Q: What does DFT (PBEsol) give for CuGeNS [R3m]?
A: The calculated VBM–CBM gap is 0.0 eV.

Q: What does PET-OMat-S (machine-learned potential) give for Ga<sub>4</sub>AlB<sub>3</sub>P<sub>8</sub> [Pmm2]?
A: The elastic Debye temperature θ<sub>D</sub> is 542.2 K.

Task: estimate the PET-OMat-S (machine-learned potential) result for Y<sub>5</sub>CoAu<sub>4</sub> [P4/mmm].
Answer: lowest q = 0 optical phonon frequency ν<sub>opt</sub> (minus sign if imaginary) 29.18 cm⁻¹

Q: What does DFT (r2SCAN) give for TaZrW<sub>2</sub>C<sub>4</sub> [P2/m]?
A: The volume is 11 Å³ per atom.